Calculated properties

With r²SCAN, we obtain for Ca7Al13 in P-3m1 a CIE L* of 80, a CIE a* of -2, a CIELAB b* of -2 and a C*_ab of 3. With r²SCAN, we obtain for Ba2CuAu4Ga3 in P-4m2 a CIE L* of 84, a CIE a* of -1, a CIELAB b* of 4 and a C*_ab of 4. With r²SCAN, we obtain for orthorhombic Y3ScSe4 in No. 65 a CIE L* of 78, a CIE a* of 4, a CIELAB b* of 49 and a C*_ab of 49. With r²SCAN, we obtain for V4GaSn in P4/mmm a CIE L* of 79, a CIE a* of -1, a CIELAB b* of -1 and a C*_ab of 2.